{"compound": "Al4Se3S", "space_group": "P3m1", "method": "HSE", "computed maximum gap around the Fermi energy [eV]": 1.932, "computed HOMO-LUMO energy gap ΔE_HL [eV]": 1.932}
{"compound": "SiGe", "space_group": "R3m", "system": "gallium-for-silicon substitution (Ga_Si) (next to 3 Ge and 1 Si), +2.4% biaxial strain in the (0001) plane (cubic {111}), 1 in 16 substituted", "method": "r²SCAN+rVV10", "computed maximum gap around the Fermi energy [eV]": 0.419, "computed HOMO-LUMO energy gap ΔE_HL [eV]": 0.000, "measured": "Si0.5Ge0.5 (alloy, amorphous): optical gap = 1.45 eV (film, hydrogenated a-Si,Ge:H, about 50 at.% Ge, glow discharge, Tauc plot)"}
{"compound": "Li2TaNbO6", "space_group": "R3", "system": "neutral O vacancy (site 2 of 2), 40-atom cell", "method": "HSE06@PBE", "computed maximum gap around the Fermi energy [eV]": 4.088, "computed HOMO-LUMO energy gap ΔE_HL [eV]": 1.155}
{"compound": "Ge3Si3N8", "space_group": "P-6", "system": "neutral germanium interstitial (Ge_i), supercell of 28 atoms", "method": "mBJ", "computed maximum gap around the Fermi energy [eV]": 3.057, "computed HOMO-LUMO energy gap ΔE_HL [eV]": 0.856}
{"compound": "HfZrTi2S8", "space_group": "Pm", "system": "bismuth-for-titanium substitution (Bi_Ti) (site 1 of 2), on 1 of 4 sublattice sites", "method": "GGA-PBEsol", "computed maximum gap around the Fermi energy [eV]": 0.653, "computed HOMO-LUMO energy gap ΔE_HL [eV]": 0.000}
{"compound": "InAl2P2As", "space_group": "P3m1", "system": "neutral As-on-Al antisite (next to 3 As and 1 P), 54-atom cell", "method": "DFT-LDA", "computed maximum gap around the Fermi energy [eV]": 0.260, "computed HOMO-LUMO energy gap ΔE_HL [eV]": 0.260}
{"compound": "Ge2CO2", "space_group": "I-4m2", "system": "neutral carbon-site vacancy (V_C), supercell of 25 atoms", "method": "DFT-LDA", "computed maximum gap around the Fermi energy [eV]": 1.352, "computed HOMO-LUMO energy gap ΔE_HL [eV]": 1.352}
{"compound": "Rh2O3(II)-type aluminium oxide", "system": "neutral aluminum-site vacancy (V_Al), supercell of 40 atoms", "method": "r²SCAN0", "computed maximum gap around the Fermi energy [eV]": 5.409, "computed HOMO-LUMO energy gap ΔE_HL [eV]": 1.026, "net spin magnetization integrated over the cell [Bohr magnetons]": 3, "largest atomic spin magnetic moment [Bohr magnetons]": 0.677, "measured": "undoped Al2O3 (hR10, R-3c): band gap = 8.7 eV (ceramic, >99% purity)"}
{"compound": "Mg2Zn2TeSe3", "space_group": "Fmm2", "method": "PW91", "computed maximum gap around the Fermi energy [eV]": 1.537, "computed HOMO-LUMO energy gap ΔE_HL [eV]": 1.537}
{"compound": "Cd3ZnS4", "space_group": "P-43m", "system": "neutral cadmium-site vacancy (V_Cd), supercell of 32 atoms", "method": "DFT-LDA", "remark": "doubtful: the moment doesn't fit the electron count, so bands are partly filled on this k-mesh", "computed maximum gap around the Fermi energy [eV]": 1.088, "computed HOMO-LUMO energy gap ΔE_HL [eV]": 0.000}
{"compound": "β-BaZrP2O8", "method": "GGA-PBE", "computed maximum gap around the Fermi energy [eV]": 3.891, "computed HOMO-LUMO energy gap ΔE_HL [eV]": 3.891}
{"compound": "GaAlSb2", "space_group": "P-4m2", "method": "GGA-PBEsol", "computed maximum gap around the Fermi energy [eV]": 0.442, "computed HOMO-LUMO energy gap ΔE_HL [eV]": 0.442}
{"compound": "beta-Y2Si2O7", "space_group": "C2/m", "method": "HSE06@PBE", "computed maximum gap around the Fermi energy [eV]": 6.572, "computed HOMO-LUMO energy gap ΔE_HL [eV]": 6.572}
{"compound": "CsAuO", "space_group": "I4/mmm", "system": "F substituting for O, 25% F", "method": "HSE06@PBE", "remark": "doubtful", "computed maximum gap around the Fermi energy [eV]": 1.138}
{"compound": "RbKH2", "space_group": "R-3m", "method": "HSEsol", "computed maximum gap around the Fermi energy [eV]": 4.050, "computed HOMO-LUMO energy gap ΔE_HL [eV]": 4.050}
{"compound": "In3GaSe3S", "space_group": "P3m1", "system": "Te substituting for S, 1 in 4", "method": "r²SCAN+D4", "computed maximum gap around the Fermi energy [eV]": 0.887, "computed HOMO-LUMO energy gap ΔE_HL [eV]": 0.887}